Re$_{3}$Fe (space group P6$_{3}$/mmc) (in the unit cell of Mn$_{3}$Fe) was studied in r²SCAN, where its calculated band gap equals 0.00 eV.
La$_{2}$PtAs$_{2}$ (space group P6$_{3}$/mmc) (-3% equibiaxial strain in (0001)) was studied in HSE06, where its density of states within about 0.2 eV of the Fermi level equals 0.217 states/eV per atom.